Simulation summary

WC run on V5Al3 (space group I-4m2), (100) surface, 7.4 Å film finished: work function φ = 4.14 eV
DFT-r2SCAN run on Cr3Mn4 (space group I4/mmm, tetragonal), (001)-oriented surface, 9.7 Å thick film finished: work function φ = 4.16 eV
DFT (LDA) run on Ba4PBiO (space group I4mm, tetragonal), (100)-oriented surface, 7.7 Å thick film finished: work function φ = 1.70 eV
optB86b-vdW run on TaFeTe2 (space group P3m1, trigonal), nanosheet, number of layers: 2 (remark: doubtful) finished: work function φ = 4.50 eV
DFT-PBEsol run on HfZrW2C4 (space group C2/m), (010) surface, 4.7 Å film finished: work function φ = 4.02 eV
DFT-r2SCAN run on Rh2Ga2Ge (space group P-3m1, trigonal), (10-10)-oriented surface, 10.7 Å thick film finished: work function φ = 4.61 eV
DFT-HSE06 run on HfZr2 (space group P6/mmm, hexagonal), (10-10)-oriented surface, 8.6 Å thick film finished: work function φ = 3.17 eV
r2SCAN+rVV10 run on YNiP2 (space group I-4m2, tetragonal), (100)-oriented surface, 9.4 Å thick film finished: work function φ = 4.01 eV
DFT (LDA) run on Pt6Zn8Al (space group R-3, rhombohedral), (10-11)-oriented surface, 11.7 Å thick film finished: work function φ = 4.62 eV
r2SCAN+D3(BJ) run on Sc5AuCu4 (space group P4/mmm), (110) surface, 9.2 Å film finished: work function φ = 3.62 eV
optB88-vdW run on Sc4PdAg3 (space group P4/mmm, tetragonal), (110)-oriented surface, 11.8 Å thick film finished: work function φ = 3.75 eV
DFT-HSE06 run on TaRhNiCu (space group I-4m2, tetragonal), (100)-oriented surface, 5.7 Å thick film finished: work function φ = 4.55 eV
DFT-r2SCAN run on Mg4AgIn5 (space group P4/mmm), (110) surface, 9.1 Å film finished: work function φ = 4.05 eV
r2SCAN+D3(BJ)-ATM run on Sc3BiTe2 (space group I4/mmm), (110) surface, 5.8 Å film finished: work function φ = 3.75 eV
rVV10 run on NiNb2S4Se2 (space group C2/m, monoclinic), nanosheet, number of layers: 2 finished: work function φ = 5.49 eV
DFT-PBEsol run on CaCu2Al (space group R3m, rhombohedral), (11-20)-oriented surface, 6.3 Å thick film finished: work function φ = 3.65 eV
DFT-PBEsol run on CaLa4Au5, (110) surface slab, slab thickness ca. 10 Å, Miller indices {110} referred to the underlying cubic lattice finished: work function φ = 2.85 eV
DFT-PBEsol run on TaNi2Al (space group Fm-3m), (110) surface, 8.4 Å film finished: work function φ = 4.51 eV
DFT-PBEsol run on Nb5SiAs2 (space group I4/mcm, tetragonal), (100)-oriented surface, 10.0 Å thick film finished: work function φ = 4.20 eV
WC run on Ti2PtSi2 (space group P4/mbm, tetragonal), (100)-oriented surface, 9.3 Å thick film finished: work function φ = 3.73 eV
DFT-r2SCAN run on Ir2In3 (space group P-3m1, trigonal), (0001)-oriented surface, 16.5 Å thick film finished: work function φ = 4.37 eV
DFT-r2SCAN run on FePt3Ga (space group C2/c), (100) surface, 8.7 Å film finished: work function φ = 5.03 eV
DFT-PBEsol run on Ru2PtAl3 (space group Cmmm, orthorhombic), (010)-oriented surface, 12.6 Å thick film finished: work function φ = 4.85 eV
DFT-PBEsol run on BaCuSe2, (001) surface slab, ≈9-Å-thick layer, indices in the ordered crystal's lattice basis finished: work function φ = 4.86 eV
r2SCAN+SOC run on Mg2Pt3Pd8 (space group P-1, triclinic), (010)-oriented surface, 17.7 Å thick film finished: work function φ = 4.42 eV
DFT-r2SCAN run on Ti6GaN, (11-20) surface slab, thickness ≈ 12 Å, indices referred to the ordered cell, Zr substituted for the outermost Ti finished: work function φ = 3.45 eV
DFT-PBEsol run on Ba2IrO3 (space group Immm, orthorhombic), (001)-oriented surface, 13.3 Å thick film finished: work function φ = 1.62 eV
DFT-r2SCAN run on Zr2Ni2Sn (space group P4_2/mnm, tetragonal), (100)-oriented surface, 3.5 Å thick film finished: work function φ = 3.72 eV
DFT-r2SCAN run on TiPtAu (space group I4mm), (110) surface, 4.7 Å film finished: work function φ = 4.60 eV
r2SCAN+rVV10 run on ScCl (space group R-3m), sheet, 3 layers finished: work function φ = 4.42 eV
DFT-r2SCAN run on YbRu2Ge2 (space group I4/mmm), (100) surface, 4.2 Å film finished: work function φ = 4.36 eV
DFT-r2SCAN run on Mg3RhCu2 (space group P4/mmm, tetragonal), (110)-oriented surface, 4.4 Å thick film finished: work function φ = 3.51 eV